compound	space group	system	functional	result
ordered TlIn$_{1.5}$Ga$_{1.5}$Te$_{7}$	No. 82	(1 0 1) surface	r²SCAN	E$_{surf}$ 0.2 J/m^2
YTe$_{3}$Se	No. 129	-	r²SCAN	spin polarization of the current (negative for minority spin) 0.00 %; ω$_{p}$,min over all directions 0.25 eV; maximum directional plasma frequency ω$_{p}$,max 7.69 eV; ρλ figure of merit 17.6 10⁻¹⁶ Ω m²; resistivity–mean free path product along the most favorable axis 11.8 10⁻¹⁶ Ω m²; RMS Fermi velocity v$_{F}$,rms 12.71 10⁵ m/s